Computed values

PET-MAD-S 1.6 (machine-learned potential) gives LiAg$_2$Cu$_2$ (Cmcm, orthorhombic) (remark: doubtful: the cell and its end members may not have kept one structure) an energy of mixing from Ag3Cu2 and Li3Cu2 in the I4/mmm structure of -82.13 meV/atom.
DFT-r2SCAN gives Li$_2$AgCu$_2$ (I4/mmm, tetragonal) (remark: doubtful: the cell and its end members may not have kept one structure) an energy of mixing from Ag3Cu2 and Li3Cu2 in the I4/mmm structure of -63.88 meV/atom.
PET-MAD-S 1.6 (machine-learned potential) predicts that Li$_5$AgCu$_4$ (Cmmm, orthorhombic) (remark: doubtful: the cell and its end members may not have kept one structure) has an energy of mixing from Ag3Cu2 and Li3Cu2 in the I4/mmm structure of -59.16 meV/atom.